Calculated properties

Mg2ZnO3 (I4/mmm), shear strain of +4.5% between the [001] and [110] directions
functional: DFT (PBEsol)
lowest q = 0 optical phonon frequency ν_opt (minus sign if imaginary): 159.0 cm^-1
mean high-frequency relative permittivity: 3.850
isotropically averaged refractive index n(λ → ∞): 1.962